crystal  symmetry  functional  result
TlMo₃Se₃  P6₃/m  r2SCAN meta-GGA  mean Bader atomic volume of thallium 30.2 Å3; mean Bader atomic volume of molybdenum 14.6 Å3; mean Bader atomic volume of selenium 29.6 Å3
calcium hexafluorophosphate  P-4m2  r²SCAN+rVV10  mean Bader atomic volume of calcium 11.5 Å3; mean Bader atomic volume of phosphorus 2.1 Å3; mean Bader atomic volume of fluorine 13.7 Å3
BaMg₂Zn  R3m  r2SCAN meta-GGA  mean Bader atomic volume of barium 36.1 Å3; mean Bader atomic volume of magnesium 18.5 Å3; mean Bader atomic volume of zinc 52.2 Å3
Sr₂Ir₃Ga₉  C2/c  r2SCAN meta-GGA  mean Bader atomic volume of strontium 16.9 Å3; mean Bader atomic volume of iridium 23.5 Å3; mean Bader atomic volume of gallium 15.7 Å3
PbOs₂O₂Cl₆  Immm  r²SCAN+rVV10  mean Bader atomic volume of lead 22.0 Å3; mean Bader atomic volume of osmium 13.2 Å3; mean Bader atomic volume of oxygen 12.4 Å3; mean Bader atomic volume of chlorine 24.8 Å3
ThHTeI  R3m  r²SCAN+rVV10  mean Bader atomic volume of thorium 21.6 Å3; mean Bader atomic volume of hydrogen 7.9 Å3; mean Bader atomic volume of tellurium 42.1 Å3; mean Bader atomic volume of iodine 41.9 Å3
Li₂VTeO₆  Pnn2  r2SCAN meta-GGA  mean Bader atomic volume of lithium 3.0 Å3; mean Bader atomic volume of vanadium 6.9 Å3; mean Bader atomic volume of tellurium 8.6 Å3; mean Bader atomic volume of oxygen 13.4 Å3
LiHgSeI  Pmma  r²SCAN+rVV10  mean Bader atomic volume of lithium 4.1 Å3; mean Bader atomic volume of mercury 26.7 Å3; mean Bader atomic volume of selenium 37.6 Å3; mean Bader atomic volume of iodine 51.7 Å3
Fe₂CrSe₄  P-1  r2SCAN meta-GGA  mean Bader atomic volume of iron 11.7 Å3; mean Bader atomic volume of chromium 10.9 Å3; mean Bader atomic volume of selenium 25.9 Å3
Ba2InZrS5  Cmc21  r²SCAN+rVV10  mean Bader atomic volume of barium 25.6 Å3; mean Bader atomic volume of indium 18.0 Å3; mean Bader atomic volume of zirconium 14.9 Å3; mean Bader atomic volume of sulfur 29.2 Å3
Ti3Te4  C2/m  r²SCAN+rVV10  mean Bader atomic volume of titanium 11.9 Å3; mean Bader atomic volume of tellurium 34.2 Å3
CoIr₅  C2/m  r2SCAN meta-GGA  mean Bader atomic volume of cobalt 9.7 Å3; mean Bader atomic volume of iridium 14.6 Å3
C₈H₁₀BLiO₁₀  P-1  r²SCAN+rVV10  mean Bader atomic volume of lithium 3.1 Å3; mean Bader atomic volume of hydrogen 7.0 Å3; mean Bader atomic volume of boron 1.2 Å3; mean Bader atomic volume of carbon 6.5 Å3; mean Bader atomic volume of oxygen 15.7 Å3
Hf₂TiNi₂Pd₂As₄  Pm  r2SCAN meta-GGA  mean Bader atomic volume of hafnium 13.5 Å3; mean Bader atomic volume of titanium 10.4 Å3; mean Bader atomic volume of nickel 12.9 Å3; mean Bader atomic volume of palladium 18.6 Å3; mean Bader atomic volume of arsenic 20.5 Å3
Li₂SrNbF₈  I-4  r2SCAN meta-GGA  mean Bader atomic volume of lithium 3.2 Å3; mean Bader atomic volume of strontium 15.4 Å3; mean Bader atomic volume of niobium 9.8 Å3; mean Bader atomic volume of fluorine 14.0 Å3
CdCl2·2H2O  C2/m  r²SCAN+rVV10  mean Bader atomic volume of cadmium 15.1 Å3; mean Bader atomic volume of oxygen 18.9 Å3; mean Bader atomic volume of hydrogen 2.2 Å3; mean Bader atomic volume of chlorine 30.2 Å3